Simulation summary

Q: What does DD-PBE0 on HSE06 geometries give for a nitrogen–nitrogen defect pair (N_O–N_O) in monoclinic hafnium dioxide (charge +2, spin 1, on the O site with 3 Hf at a mean 2.08 Å and the O site with 3 Hf at a mean 2.08 Å, about C1 symmetry)?
A: The total net spin on hafnium atoms is 0.20 electrons, the total net spin on nitrogen atoms is 1.60 electrons and the total net spin on oxygen atoms is 0.20 electrons.